Simulation summary

According to r2SCAN+rVV10 with HSE06 band edges, Fm-3m PbF2(111)/F-43m GaAs(111)A, fit 3 has a valence band step from the substrate to the film of -3.99 eV and a conduction band step from the substrate to the film of 0.133 eV.

At the r2SCAN level, the SiTiO4/4H-SiC insulator-semiconductor interface (remark: a learned potential made the glass) shows a gate insulator density ρ_ins of 2.43 g/cm³ and an insulator ε_∞ of 2.85.

According to r2SCAN+rVV10, P6/mmm ZrB2(0001) deposited on P21/c ZrO2(110), fit 2 (remark: this method failed a lab check: work of separation) has a work of separation (WoS) of 2.15 J/m2.

Experimentally, Ta0.5Hf0.5C (alloy, rock salt, Fm-3m) has a density of 13.6 g/cm³ (X-ray diffraction). According to r2SCAN, HfTaC2 (space group #194) has a D_calc of 13.58 g/cm³, an E_coh per atom of 8.24 eV per atom and an electronic DOS g(E_F) of 0.527 per eV per atom.

According to r2SCAN+rVV10 with HSE06 band edges, Fm-3m KI(100) on P42/mmc PtS(101) has a valence band step from the substrate to the film of -1.79 eV and a conduction band step from the substrate to the film of 1.35 eV.

According to r2SCAN+rVV10, P63/mmc Ru(10-10) deposited on Fm-3m LiH(100) (remark: this method failed a lab check: work of separation) has a work of separation (WoS) of 2.07 J/m2.

At the r2SCAN level, MnFe4CoRh2 (space group #123) shows an in-plane strain for the best match to the InP(001) substrate without symmetry breaking of 0.9 %, a minimal coincident interface area (MCIA) with InP(001) at 2% tolerance of 17 Å², an ε_misfit for the best simple lattice match to InP(001) without symmetry breaking of 0.9 % and an ε_misfit on InP(001) (best simple lattice match) of 0.9 %.

At the r2SCAN+rVV10 with HSE06 band edges level, Fm-3m KCl(100)/R-3m Ca2AsI(0001), fit 2 shows a valence band step from the substrate to the film of -2.18 eV and a conduction band step from the substrate to the film of 2.31 eV.